DFT results

[rVV10] MoNbTa₂Se₈ (P6̄m2): elastic stiffness coefficient c33 = 54.66 GPa, elastic stiffness coefficient c44 = 7.31 GPa, Poisson's ratio (Hill) = 0.294
[BEEF-vdW] CuRhIrBa (R3m): net magnetization = 0.18 Bohr magnetons per atom